Calculated properties

| formula | space group | system | theory | remark | result |
|---|---|---|---|---|---|
| surface reaction CHCHCHCHCHCO* + O* ⟶ CCHCHCHCHCO* + OH* on the Rh(111) slab | - | - | rev-vdW-DF2 | this method missed its lab check | activation barrier from the separately adsorbed reactants 1.36 eV |
| cobalt disilicide | - | densely packed step exposing a triangular microfacet (step B) on the (111) facet, fluorite structure, unreconstructed, terrace ending in a whole Si-Co-Si layer, one layer high, from the vicinal (110) surface with terraces 4.3 Å wide, lowest-energy edge termination in PBEsol at midway chemical potentials, whose least coordinated atom is Co with 6 neighbours, stoichiometric | RPBE on rescaled PBEsol geometries | the same calculation in r2SCAN+rVV10 missed its lab check | step formation energy per period 578 meV; step formation energy per length 151.8 meV/Å |
| non-crystalline Ga-Zn oxide of metal composition Ga:Zn = 1:1 | - | Zn atom (bonded to 4 O at 1.87 to 2.07 Å), defect-free, quenched sample 2 | HSE06 on r2SCAN geometries | such values missed their lab check; a learned potential made the glass | quadrupole coupling C_Q of ⁶⁷Zn -23.9 MHz |
| parallel bilayer WSe2 on the sliding pathway with initial state AbA BcB and final state AbA CaC | - | under a vertical pressure of 2 GPa, sites lettered from the bottom, anions in capitals | DFT-LDA | not checked against measurements | lattice constant (fixed at the lone layer's) 3.252 Å; change in the electrostatic potential step (vacuum above minus below) 191.2 mV; switchable 2D polarization (half the magnitude of the change in the vertical dipole per area) 0.846 pC/m; sliding barrier 33.55 meV per unit cell; sliding barrier per area 3.663 meV/Å²; peak interlayer shear stress 989 MPa |
| amorphous InGaZnO4 (cooled at 3 K/ps) | - | O atom (neighbours Ga at 1.86 Å (which has 3 O), Zn at 1.95 Å (4 O), Zn at 2.09 Å (5 O), In at 2.27 Å (6 O); 3.51 Å from the defect) at an O vacancy holding one H (charge 0; as H on metal; the missing O was bonded to 1 In, 1 Ga and 1 Zn; nearest metals Ga at 2.0 Å, In at 2.0 Å, Zn at 2.1 Å, Zn at 2.8 Å and Ga at 3.0 Å) | LAK on r2SCAN geometries | a learned potential made the glass; it may ionize in a larger cell; this form is never the stable one in HSE06 | net s spin on the atom (in its PAW sphere) 0.005 electrons; net p spin on the atom (in its PAW sphere) 0.039 electrons |
| non-crystalline In–Ga–Zn oxide with [In]:[Ga]:[Zn] = 3:1:2 | - | O atom (bonded to 1 In, 1 Ga and 2 Zn; 3.29 Å from the defect) at an O vacancy holding one H (charge -1; as H on metal; the missing O was bonded to 2 In and 2 Zn; nearest metals In at 1.3 Å, In at 1.7 Å, In at 2.8 Å, Zn at 3.8 Å and Ga at 3.8 Å) | LAK on r2SCAN geometries | such values missed their lab check; a learned potential made the glass; metals trap two of the electrons, and in HSE06 such forms are almost never as stable as charge +1 | quadrupole coupling C_Q of ¹⁷O 2.50 MHz |
| amorphous HfO2 with 6.7 OH per nm² | - | reaction O-H* + Ti(OiPr)4 → O-Ti(OiPr)3* + iPrOH (first ligand exchange), 1.19 nm² cell | r2SCAN+rVV10 | this method missed its lab check on barriers; one patch of a glass that a learned potential made | overall barrier (largest rise from any state to a later one, desorption included) 1.48 eV |
| InP (F-43m) with Se on 6.25% of the P sites (1.2×10²¹ cm⁻³) | - | periodic array of neutral dopants, at the undoped r2SCAN+rVV10 lattice, no spin-orbit coupling | LAK on r2SCAN geometries | not checked against measurements | Fermi level above the conduction band edge (undoped host with as many electrons in rigid bands) 0.910 eV; density of states at the Fermi level (undoped host with as many electrons in rigid bands) 8.1e+21 per eV per cm³ |
| neutral K atom interacting with a neutral Lu atom in vacuum | - | lowest electronic state found, head-on collision, by centre-of-mass energy | scalar-relativistic Hartree-Fock | not checked against measurements | distance of closest approach (at 1000 eV) 0.596 Å; distance of closest approach (at 3000 eV) 0.4247 Å |
| gaseous Co(NO) | - | name: nitrosylcobalt | ωB97M-V//ωB97X-D3(BJ) | a ground state's spin is unsure; spin-contaminated; lacks the spin-orbit correction; a species has a lower electronic state than the one used; not a one-electron transition, so may not be a spectrum's first strong band | Co 3d share of the orbital emptied by vertical ionization 100 %; root-mean-square radius of the orbital emptied by vertical ionization 0.7 Å |
| single Ru adatom on the Cu(111) surface whose outermost layer is one-quarter Ir | - | - | r2SCAN+rVV10 | the added element's arrangement is assumed | distance to the nearest Ir atom (at its lowest site) 2.36 Å; height above the clean surface's outermost atom (at its lowest site) 1.89 Å; Bader charge (at its lowest site) 0.22 e; magnitude of its Hirshfeld spin moment (at its lowest site) 2.59 μB |
| 3C-silicon carbide | F-43m | substitutional Sr on the Si site (Sr(Si)), charge +2, 2 unpaired electrons, no free-carrier scattering, 1e20 defects/cm³ | PBEsol (partly with r2SCAN force constants) + T-matrix and Boltzmann transport | the same calculation in r2SCAN missed its lab check on dopants that give free carriers; the defect's scattering is probably a little low; leaves out scattering by the defect's spin or reorientation; may not be converged in the phonon mesh; from a small supercell, whose images affect the defect strongly | lattice thermal conductivity at 200 K 138 W/(m K); lattice thermal conductivity at 400 K 106 W/(m K); lattice thermal conductivity at 600 K 84.3 W/(m K) |
| rocksalt Al0.67Sc0.33N co-doped with 8.33% Mg on the cation sublattice and 8.33% O on the anion sublattice | - | stress-free, one quasi-random Al28Sc16Mg4N44O4 cell | DFT-LDA | not checked against measurements | lattice constant a 4.192 Å |
| α-quartz silica | P3_221 | substitutional Pd on the Si site (Pd(Si)), net spin 1 μB at charge -1 and 0 μB at charge -2, in a metastable form at charge -1 | hybrid DFT (HSE06) | a lower state was found; such values missed their lab check | emission width at 0 K (electron capture at charge -1) 0.56 eV; emission width at 0 K (hole capture at charge -2) 0.58 eV |
| benzotriazole adsorbed on bare monoclinic ZrO2(-111) | - | coverage 0.75 per nm², intact | r2SCAN+rVV10 | - | shortest bond from adsorbate N to surface Zr 2.48 Å; largest change in N-N bond length on adsorption -0.034 Å |
| wurtzite Al0.67Sc0.33N doped with Ti (6.25% of cation sites), charge-compensated by cation vacancies (2.08% of cation sites) | - | stress-free, one quasi-random Al28Sc16Ti3N48 cell | r2SCAN+rVV10 | - | longitudinal sound speed along c at open circuit 8.14 km/s |